Calculated properties

At the rev-vdW-DF2//r2SCAN+rVV10 level, the reaction Zr-O-H* + Sn(NMe2)4 → Zr-O-Sn(NMe2)3* + HNMe2 (next cycle's ligand exchange; following O-H* + ZrCl4 → O-ZrCl3* + HCl and then O-ZrCl3* + H2O → O-ZrCl2(OH)* + HCl and then O-ZrCl2(OH)* + H2O → O-ZrCl(OH)2* + HCl and then O-ZrCl(OH)2* + H2O → O-Zr(OH)3* + HCl; the grafted Zr is bonded to one O and one OH of the surface) on hydroxylated α-cristobalite SiO₂(101) (single silanols, 4.9 OH/nm²) (slab area 1.63 nm² per cell) (remark: r2SCAN+rVV10 missed its lab check on barriers; a barrierless path may exist) shows an E_act (adsorbed reactants → TS) of 0.02 eV, a transition state energy E_TS referenced to the non-interacting reactants of -1.49 eV, a reverse activation energy relative to the adsorbed products of 0.61 eV and a maximum rise in energy from any state to a later one on the full reaction and desorption profile of 1.06 eV.